At the r2SCAN+rVV10 level, monoclinic RbCsGeSe2S (space group C2/m) shows a quadrupole coupling size (Rb) of 9.73 MHz, a highest NQR line (Rb) of 5.03 MHz, a field gradient Vzz (Ge) of -9.12 ×10²¹ V/m², a field gradient's asymmetry (Ge) of 0.77, a quadrupole coupling size (Ge) of 43.2 MHz and a highest NQR line (Ge) of 6.85 MHz.
According to r2SCAN+rVV10, triclinic TaBrCl4 (space group P-1) has a quadrupole coupling size (Br) of 217 MHz and a highest NQR line (Br) of 110 MHz.
At the DFT (r2SCAN) level, Mn2Pd5Ga (space group Pbam) shows a quadrupole coupling size (Ga) of 17.0 MHz and a highest NQR line (Ga) of 8.55 MHz.
At the r2SCAN+U+rVV10 level, monoclinic CoN2H6Cl2 (space group C2/m) shows a quadrupole coupling size (Cl) of 11.4 MHz and a highest NQR line (Cl) of 5.80 MHz.